{"formula": "bond scission of adsorbed MoOF₂ that gives MoOF* and F* on molybdenum (111)", "xc": "optB88-vdW//rev-vdW-DF2", "remark": "the same calculation in rev-vdW-DF2 missed its lab check", "activation barrier from the adsorbed reactant [eV]": 0.22}
{"formula": "the reaction Rh(Me-amd)(CO)2* → Rh(CH3NC(CH3)NCH2)(CO)2* + H* on Al/Rh-terminated RhAl(110)", "case": "Me-amd: N,N'-dimethylacetamidinate", "xc": "optB88-vdW//rev-vdW-DF2", "remark": "the same calculation in rev-vdW-DF2 missed its lab check", "activation barrier from the adsorbed reactant [eV]": 0.97, "energy of the transition state relative to the gas-phase reactant [eV]": -2.08}